Simulation summary

[r2SCAN] Cu3InO6 (No. 65): mean vibrational frequency = 365 cm-1, θD (from mean phonon frequency) = 701 K, width of the widest forbidden frequency range between phonon bands = 0 cm-1, vibrational energy at 0 K = 67.9 meV/atom, isochoric specific heat capacity (298 K) = 0.472 J/(g K)